Calculated properties

When La5NO2Se2S2 in C2/m is calculated with BEEF-vdW (remark: doubtful: it includes the strain energy of another functional's geometry), the energy of mixing from La5NO2S4 and La5NO2Se4 in the C2/m structure is -2.304 meV/atom.